First-principles data

compound; space group; theory; result
orthorhombic Y4IrSn3; Pmm2; DFT-r2SCAN; "Y 4d partial density of states at the Fermi level per eV per Y atom 0.75; Ir 5d partial density of states at the Fermi level per eV per Ir atom 0.47; Sn 5s partial density of states at the Fermi level per eV per Sn atom 0.016; Sn 5p partial density of states at the Fermi level per eV per Sn atom 0.40"
tetragonal Pr2BiO2; I4/mmm; DFT-r2SCAN; "elastic constant C11 123 GPa; elastic constant C12 58.5 GPa; elastic constant C13 36.3 GPa; elastic constant C33 102 GPa; elastic constant C44 23.3 GPa; elastic constant C66 48.4 GPa"
orthorhombic Sr5Ga2Bi6; Pbam; r²SCAN+rVV10; "Ga 4s orbital occupancy per atom 1.3; Ga 4s-band center vs. E_F (occupied states) -6.47 eV; Ga 4p orbital occupancy per atom 2.1; Bi 6s orbital occupancy per atom 1.8; Bi 6s-band center vs. E_F (occupied states) -10.76 eV; Bi 6p orbital occupancy per atom 4.2"
orthorhombic YHf2F11; Ibam; DFT-r2SCAN; cohesive energy including spin-orbit coupling 6.03 eV atom⁻¹
monoclinic Y4TeSe2S; P2/m; DFT-r2SCAN; "mean atoms-in-molecules (AIM) charge on Y 1.67 e; mean atoms-in-molecules (AIM) charge on Te -1.50 e; mean atoms-in-molecules (AIM) charge on Se -1.67 e; mean atoms-in-molecules (AIM) charge on S -1.84 e"
tetragonal NaBiWMoO8; I-4; DFT-r2SCAN; "first-neighbor distance r(Mo–O) 1.78 Å; first-neighbor distance r(W–O) 1.79 Å; first-neighbor distance r(Bi–O) 2.44 Å; first-neighbor distance r(Na–O) 2.49 Å"
monoclinic Ba2AgIn2; C2/m; DFT-r2SCAN; "Re(ε) at 633 nm -1.7; dielectric loss factor ε″ at 633 nm wavelength 13"
triclinic PbCu2(SeO3)3; P-1; r²SCAN+U; average volume per atom 14.3 Å3/atom
monoclinic CuPSe4; C2/c; r²SCAN+rVV10; average volume per atom 27.0 Å3/atom
orthorhombic Ca2Ni2Sn; Immm; DFT-r2SCAN; theoretical band-gap energy 0.00 eV
monoclinic C12H8MnN4S2; C2/c; r²SCAN+rVV10; "elastic constant C11 17.0 GPa; elastic constant C12 10.5 GPa; elastic constant C13 8.8 GPa; elastic constant C22 30.5 GPa; elastic constant C23 12.3 GPa; elastic constant C33 24.6 GPa"
monoclinic Mg3ZnGa4; C2/m; DFT-r2SCAN; "Ga–Ga nearest-neighbor distance 2.54 Å; first-neighbor distance r(Zn–Ga) 2.57 Å; first-neighbor distance r(Mg–Ga) 2.75 Å; first-neighbor distance r(Mg–Zn) 2.78 Å"